Computed values

Compound & Symmetry & Functional & Result \\
\hline
chalcopyrite BeSiP$_{2}$ & - & PBEsol, with HSE06's band energies & weighted electron mobility, the mobility times the density-of-states mass to the power 3/2 430 cm²/(V s); electron mobility along c, where the crystal is tetragonal, trigonal or hexagonal 530 cm²/(V s) \\
tungstenite (tungsten disulphide) & P6$_{3}$/mmc & PBEsol, with HSE06's band energies & weighted electron mobility, the mobility times the density-of-states mass to the power 3/2 530 cm²/(V s); electron mobility along c, where the crystal is tetragonal, trigonal or hexagonal 240 cm²/(V s) \\
molybdenite (molybdenum(IV) sulfide) & P6$_{3}$/mmc & PBEsol, with HSE06's band energies & weighted electron mobility, the mobility times the density-of-states mass to the power 3/2 720 cm²/(V s); weighted hole mobility, the mobility times the density-of-states mass to the power 3/2 190 cm²/(V s); hole mobility in the basal plane, where the crystal is tetragonal, trigonal or hexagonal 360 cm²/(V s); electron mobility along c, where the crystal is tetragonal, trigonal or hexagonal 1 cm²/(V s); ambipolar mobility 240 cm²/(V s) \\
Al2S3 & R-3c & PBEsol, with HSE06's band energies & weighted electron mobility, the mobility times the density-of-states mass to the power 3/2 95 cm²/(V s); electron mobility along c, where the crystal is tetragonal, trigonal or hexagonal 160 cm²/(V s) \\